Computed values

Q: What does DFT (PBE) give for the neutral S self-interstitial in NbWSSe₃ in P3m1 (24-atom supercell, elemental reference states) (remark: doubtful: it includes the strain energy of another functional's geometry)?
A: The formation enthalpy is 2.69 eV.

Task: estimate the MACE-MPA-0 (machine-learned potential) result for neutral H in an interstitial position in Tl₃ClBr₂ in P6̄m2 (biaxial ε_∥ = -2.4%, (0001) plane in the ordered lattice's basis, cell size 24 atoms, μ_i at pure-element values).
Answer: formation enthalpy 1.55 eV

Q: What does DFT (PBEsol) give for a neutral vacancy on the O sublattice in sinoite (Si₂N₂O) (30-atom supercell, elemental reference states)?
A: The formation enthalpy is 5.62 eV.

Task: estimate the DFT (PBEsol) result for a neutral Si vacancy (site 1 of 5) in Ge7Si5 in Cm (36-atom cell, Si-rich).
Answer: formation enthalpy 2.58 eV

Task: estimate the DFT (PBE) result for a neutral vacancy on the S sublattice (site 1 of 5) in CdZn₄S₅ in Cm (30-atom supercell, elemental reference states).
Answer: formation enthalpy 1.75 eV

Q: What does DFT (PBEsol) give for a neutral vacancy on the Si sublattice (site 2 of 2) in SnGeSi₂O₈ in Cmm2 (24-atom supercell, elemental reference states)?
A: The formation enthalpy is 13.91 eV.

Q: What does DFT-LDA give for a neutral O vacancy (next to 1 Si and 2 Sn) in SnSiO4 in Cmmm (under +1.5% of biaxial strain in the (001) plane ({001} on the underlying tetragonal axes), 24-atom cell, from the pure elements) (remark: doubtful: it includes the strain energy of another functional's geometry)?
A: The formation enthalpy is 4.03 eV.

Task: estimate the DFT (PBEsol) result for a neutral P interstitial in Al3NPSb in Cm (36-atom cell, from the pure elements).
Answer: formation enthalpy 1.58 eV

Q: What does DFT (PBEsol) give for a neutral Ga vacancy in GaAlO3 in R3c (40-atom cell, from the pure elements)?
A: The formation enthalpy is 9.09 eV.

Task: estimate the SevenNet-l3i5 (machine-learned potential) result for a neutral vacancy on the Ta sublattice in TaTiSi₂ in Cmmm (32-atom supercell, elemental reference states) (remark: doubtful: it relaxed to a cell whose proportions differ from the given one's by over 8%).
Answer: formation enthalpy 0.18 eV

Task: estimate the DFT (PBE) result for a neutral vacancy on the Lu sublattice in LuYAl₂O₆ in Imm2 (40-atom supercell, elemental reference states) (remark: doubtful).
Answer: formation enthalpy 11.89 eV

Task: estimate the PET-OMAD-S (machine-learned potential) result for neutral antisite Sn on the Ge sublattice (next to 2 Ge, 1 Si and 1 Sn) in Sn₃Ge₄Si₃ in P1 (30-atom supercell, elemental reference states).
Answer: formation enthalpy 0.12 eV

Task: estimate the DFT (PBE) result for a neutral vacancy on the O sublattice in tetragonal HfO₂ (O-rich environment, 24 atoms per supercell) (remark: doubtful: it includes the strain energy of another functional's geometry).
Answer: formation enthalpy 6.04 eV

Task: estimate the DFT (PBE) result for neutral antisite Y on the Sc sublattice in YScIn₂N₄ in R3̄m (32-atom supercell, elemental reference states).
Answer: formation enthalpy 0.22 eV

Task: estimate the PBE+D3(BJ) result for a neutral Te vacancy in TaWS3Te in P3m1 (24-atom cell, from the pure elements).
Answer: formation enthalpy 2.22 eV

Task: estimate the PBE+D3(BJ) result for a neutral vacancy on the N sublattice in B1 InN (N-rich environment, 32 atoms per supercell) (remark: doubtful: it includes the strain energy of another functional's geometry).
Answer: formation enthalpy 1.98 eV